Calculated properties

At the DFT-PBEsol level, an aluminum atom occupying a cadmium lattice site (AlCd) (site 1 of 3) in Zn2Cd3BeS6 (P3m1, #156) (1 in 9) shows an energy of substitution of -0.03 eV.